InO₄N (No. 39), (100) surface by band alignment in G0W0 (on r²SCAN's bands) => G0W0 ionization potential 10.71 eV, one-shot GW electron affinity at the most stable facet 6.25 eV
In₂O₂F₄ (No. 12), (100) surface by band alignment in G0W0 (on r²SCAN's bands) => G0W0 ionization potential 9.34 eV, one-shot GW electron affinity at the most stable facet 4.48 eV